Computed values

We ran PBEsol on Ti2ZrHfO8 in No. 21 ([010] axis strained uniaxially by -1%) and found that its computed energy band gap is 2.20 eV.